First-principles data

compound & symmetry & system & theory & result \\
\hline
LaSnAlTiO6 & F-43m & - & MACE-MPA-0+D3(BJ) (machine-learned potential) & cell volume per atom 11.5 Å3/atom \\
AlInSiGeO7 & P1 & on the lattice of ScInSiGeO7 & DFT (r2SCAN) & theoretical smallest direct gap 3.128 eV \\